compound	space group	case	functional	result
rhombohedral In1 N7 Sc6	R-3m	-	MACE-MPA-0 (machine-learned potential)	VRH shear modulus G 136.4 GPa; E_Hill 328.6 GPa; elastic constant C11 398.2 GPa; elastic constant C12 97.84 GPa; elastic constant C13 79.73 GPa; elastic constant C33 360.3 GPa
orthorhombic C2 Mo1 V1	Pmma	-	PET-MAD-S 1.6 (machine-learned potential)	VRH shear modulus G 214.6 GPa; E_Hill 505.7 GPa
GaBNP	Pmm2	-	r2SCAN+rVV10	mass per unit volume 3.182 g/cm^3; ⟨d_NN⟩ 1.776 Å; cell parameter a 3.264 Å; unit cell dimension b 7.076 Å; length of lattice vector c 5.673 Å; Ga-site bond distance averaged over the first neighbor shell 1.756 Å
hexagonal As1 Br5 Mg4	P-62m	-	DFT (PBEsol)	hole conductivity effective mass (directional harmonic mean) 1.545 m0
trigonal Ge2 Sb1 Sc1 Te5	P3m1	-	rev-vdW-DF2	cell parameter a 4.215 Å; length of lattice vector c 17.05 Å; mass per unit volume 6.013 g/cm^3; ⟨d_NN⟩ 2.932 Å; minimum first-shell distance around Sb 2.976 Å; distance from Sb to its farthest first-shell neighbor 3.260 Å
rhombohedral C3 Ge4 Pb7	R3m	-	PET-MAD-S 1.6 (machine-learned potential)	elastic constant C44 22.00 GPa; VRH Poisson's ratio 0.308; longitudinal wave velocity of the polycrystalline aggregate 3.269 km/s; transverse acoustic velocity v_T in polycrystalline form 1.720 km/s; θ_D^el 192.7 K
hexagonal Cs2 Mg3 N2 S1	P6/mmm	-	revPBE	m_e* 0.18 m0
tetragonal In1 N2 Y1	P4/nmm	-0.75% biaxial strain parallel to (001)	DFT (PBEsol)	V/N 13.4 Å3/atom